First-principles data

Crystal & Space group & Functional & Result \\
\hline
BaAcC$_4$ & C2/m, No. 12 & r2SCAN & root-mean-square Fermi velocity 7.18 10⁵ m/s; plasma frequency along a 3.95 eV; plasma frequency along b 3.63 eV; plasma frequency along c 3.42 eV \\
ScNb$_3$N$_3$ & Pm$\bar{3}$m, No. 221 & r2SCAN & formation energy -1.41 eV/atom \\
ReRu$_2$IrSi$_6$ & Pbcn, No. 60 & r2SCAN & bulk modulus 214 GPa \\
LaBe$_2$N$_2$ & I4/mcm, No. 140 & r2SCAN+rVV10 & volume 11.8 Å³/atom \\